DFT results

| compound | space group | method | remark | formation energy [eV/atom] | experimental value |
|---|---|---|---|---|---|
| VIr₈ | I4/mmm | PBEsol | - | -0.21 | - |
| ScTi2N2 | Immm | vdW-DF2 | doubtful: it includes the strain energy of another functional's geometry | -1.48 | - |
| uranyl oxide | P2₁2₁2₁ | HSE06 | - | -3.24 | UO3 (phase not stated): formation enthalpy -294 kcal/mol (298 K) |
| Ca₄Ag₄Te₄ICl₃ | Cm | rev-vdW-DF2 | - | -1.31 | - |
| Li₄SrAs₂ | R3̄m | LDA | - | -0.91 | - |
| Y₈C₄Bi | C2/m | PET-OMat-S (machine-learned potential) | - | -0.40 | - |
| Li₄Si₂SeS₅ | Cm | HSE06 | doubtful: it includes the strain energy of another functional's geometry | -1.12 | - |
| lead titanium oxide | C2/m | SOGGA | doubtful: it includes the strain energy of another functional's geometry | -2.30 | PbTiO3 (distorted CaTiO3 type, P4mm): formation enthalpy -286.5 kcal/mol (298 K) |
| AlGa4P2As3 | Cm | PBEsol | - | -0.38 | - |
| IrPt₃ | Pm3̄m | r2SCAN | - | 0.09 | - |
| Rb₂KV₃Cl₁₈ | Imm2 | r2SCAN | doubtful: it includes the strain energy of another functional's geometry | -1.46 | - |
| ZrNbMn₄ | P3̄m1 | r2SCAN+rVV10 | doubtful: it includes the strain energy of another functional's geometry | -0.03 | - |
| Ag₄TiSiTe₆ | Cm | PBEsol | - | -0.11 | - |
| Nb₆Mo₅Al | Immm | r2SCAN+SOC | doubtful: it includes the strain energy of another functional's geometry | -0.17 | - |
| monoclinic Ga2S3 | Cc | TPSS | - | -0.69 | formation enthalpy -516.3 kJ/mol (298 K) |
| WRh₃ | P6₃/mmc | PET-OMAD-S (machine-learned potential) | - | -0.31 | - |